Q: What does r2SCAN give for OsSbS (P21/c)?
A: The mean distance from the Os site to its 3 nearest neighbours is 2.368 Å.